DFT results

Q: What does DFT (r2SCAN) give for the point defect Mg_Cu (site 1 of 2) in enargite-type Cu₃S₄Sb (1 in every 12 substituted)?
A: The density of states within about 0.4 eV of the Fermi level is 0.295 states/eV per atom.

Q: What does DFT (PBEsol) give for the point defect Nb_Ta⁰ in tantalum niobium nitride (TaNb₇N₄) in P3m1 (supercell of 48 atoms)?
A: The density of states within about 0.4 eV of the Fermi level is 0.405 states/eV per atom.

Q: What does r²SCAN-L give for FeSi in Pm-3m (remark: doubtful: the average over energy may be far from the value at the Fermi level itself, and can even change the other way)?
A: The density of states within about 0.4 eV of the Fermi level is 0.496 states/eV per atom.

Q: What does r²SCAN-L give for the point defect Zn_Ta in tantalum sulfide (TaS₂) in R-3m (dopant: Zn, 25%)?
A: The density of states within about 0.4 eV of the Fermi level is 0.585 states/eV per atom.

Q: What does hybrid DFT (HSE06) give for cobalt gold telluride (Co₂AuTe₄) in I4₁/amd?
A: The density of states within about 0.4 eV of the Fermi level is 0.259 states/eV per atom.

Task: estimate the OFR2 result for the point defect v_Pt⁰ (site 2 of 2) in Pt-Ag-Zn compound Pt₄AgZn₅ in P4/mmm (supercell of 40 atoms).
Answer: density of states within about 0.4 eV of the Fermi level 0.247 states/eV per atom

Task: estimate the r²SCAN-L result for the point defect Ba_Na⁰ (6-fold site) in sodium barium nitride (Na₁₆Ba₆N) in Im-3m (supercell of 46 atoms).
Answer: density of states within about 0.4 eV of the Fermi level 0.820 states/eV per atom

Q: What does DFT (r2SCAN) give for the point defect Au_Pt (site 3 of 3) in yttrium tantalum platinum germanide (Y₂TaPt₄Ge₃) in C222 (1 in every 12 substituted)?
A: The density of states within about 0.4 eV of the Fermi level is 0.501 states/eV per atom.

Q: What does vdW-DF-cx give for a neutral Sn-on-Mg antisite (8-fold site) in Mg6CoSn2 in P-62m (27-atom cell)?
A: The density of states within about 0.4 eV of the Fermi level is 0.444 states/eV per atom, the spin polarisation near the Fermi level is -1.95 %, the net spin moment of the cell is 0.312 μB and the largest spin moment on one atom is 0.164 μB.

Q: What does DFT (r2SCAN) give for magnesium aluminum germanide (Mg₈Al₁₅Ge) in C2?
A: The density of states within about 0.4 eV of the Fermi level is 0.407 states/eV per atom.

Task: estimate the optPBE-vdW result for CuAl2-type NiTa₂.
Answer: density of states within about 0.4 eV of the Fermi level 0.943 states/eV per atom

Task: estimate the DFT (PBEsol) result for Mn substituting for Cu in Ta4CuGa in I422 (1 in 4).
Answer: density of states within about 0.4 eV of the Fermi level 0.779 states/eV per atom

Q: What does hybrid DFT (HSE06) give for the Sc-Pd-Ag-In compound Sc₄Pd₂AgIn in R-3m?
A: The density of states within about 0.4 eV of the Fermi level is 0.514 states/eV per atom.

Q: What does SCAN+rVV10 give for AsSbScY in R3m?
A: The density of states within about 0.4 eV of the Fermi level is 0.154 states/eV per atom.

Task: estimate the hybrid DFT (HSE06) result for the point defect In_Sn in Pd-Sn compound Pd₂Sn in Pnma (1 in every 8 substituted).
Answer: density of states within about 0.4 eV of the Fermi level 0.260 states/eV per atom

Q: What does DFT (PBEsol) give for the point defect v_Pd⁰ (site 1 of 2) in Mg-Pt-Pd compound MgPtPd₄ in Cmmm (supercell of 36 atoms)?
A: The density of states within about 0.4 eV of the Fermi level is 0.920 states/eV per atom.

Q: What does MS-PBEl give for the point defect Se_P in molybdenum phosphide (Mo₃P) in I-42m (dopant: Se, 25%)?
A: The density of states within about 0.4 eV of the Fermi level is 0.706 states/eV per atom.

Task: estimate the HISS result for the Ir-Al-Co compound Ir₈Al₇Co in Cmmm (mid pair).
Answer: density of states within about 0.4 eV of the Fermi level 0.077 states/eV per atom, spin polarisation near the Fermi level 4.77 %, net spin moment of the cell 5.579 μB and largest spin moment on one atom 2.458 μB

Task: estimate the PBEsol+SOC result for the Mg-Pr-Ni compound MgPrNi₄ in F-43m.
Answer: density of states within about 0.4 eV of the Fermi level 1.709 states/eV per atom, largest spin moment on one atom 1.579 μB and largest orbital moment on one atom, in size 1.403 μB

Q: What does optPBE-vdW give for the point defect Mo_Zr (site 1 of 4) in zirconium titanium nitride (Zr₅Ti₃N₈) in Cmm2 (1 in every 10 substituted)?
A: The density of states within about 0.4 eV of the Fermi level is 0.384 states/eV per atom.

Q: What does v2-sregTM give for the Nb-Mo-Co-Al compound NbMoCo₈Al₂ in P3m1?
A: The density of states within about 0.4 eV of the Fermi level is 1.155 states/eV per atom, the spin polarisation near the Fermi level is -35.06 % and the largest spin moment on one atom is 1.611 μB.

Q: What does SOGGA give for the point defect Pb_Nb in 1T-NbSe₂ (dopant: Pb, 11.1%) (remark: doubtful: a reported test of magnetic order or of stability may not show what is said of it)?
A: The density of states within about 0.4 eV of the Fermi level is 0.435 states/eV per atom.

Q: What does SOGGA give for the point defect v_Mn⁰ (8-fold site) in Mn-Al compound Mn₃Al₄ in I4/mmm (supercell of 35 atoms)?
A: The density of states within about 0.4 eV of the Fermi level is 0.638 states/eV per atom, the spin polarisation near the Fermi level is -24.82 %, the net spin moment of the cell is 2.684 μB and the largest spin moment on one atom is 1.273 μB.

Task: estimate the DFT (PBEsol) result for the point defect Zr_Pt in Cu3Au-type Pt₃V (1 in every 24 substituted).
Answer: density of states within about 0.4 eV of the Fermi level 1.040 states/eV per atom, spin polarisation near the Fermi level 58.39 %, net spin moment of the cell 12.71 μB and largest spin moment on one atom 1.548 μB

Q: What does hybrid DFT (HSE06) give for a neutral Al-on-Ru antisite (site 2 of 3) in Ti2Ru3Ir3Al4 in Imm2 (24-atom cell)?
A: The density of states within about 0.4 eV of the Fermi level is 0.150 states/eV per atom.

Q: What does SCAN+rVV10 give for ruthenium boride (Ru₂B₃) in P6₃/mmc?
A: The density of states within about 0.4 eV of the Fermi level is 0.192 states/eV per atom.

Q: What does WC give for copper phosphide (Cu₇P) in Fm-3m?
A: The density of states within about 0.4 eV of the Fermi level is 0.284 states/eV per atom.

Task: estimate the EV93 result for the point defect v_Si⁰ in CuGeSiTi in P4/nmm (supercell of 32 atoms).
Answer: density of states within about 0.4 eV of the Fermi level 0.483 states/eV per atom

Q: What does hybrid DFT (HSE06) give for MgCu2SnSe4 in P-42m (remark: doubtful: the average over energy may be far from the value at the Fermi level itself, and can even change the other way)?
A: The density of states within about 0.4 eV of the Fermi level is 0.035 states/eV per atom.

Q: What does vdW-DF give for Ba2Ir3O9 in I23?
A: The density of states within about 0.4 eV of the Fermi level is 0.549 states/eV per atom.

Task: estimate the hybrid DFT (HSE06) result for barium strontium iron oxide (Ba₂SrFe₃O₉) in P-3m1.
Answer: density of states within about 0.4 eV of the Fermi level 0.092 states/eV per atom, spin polarisation near the Fermi level 95.95 %, largest spin moment on one atom 3.719 μB and energy of mixing from BaFeO3 and SrFeO3 in the Pm-3m structure 5.444 meV/atom

Task: estimate the DFT (PBEsol) result for Cu substituting for Ge in BaGa2Ge2 in P-3m1 (16.7% Cu).
Answer: density of states within about 0.4 eV of the Fermi level 0.359 states/eV per atom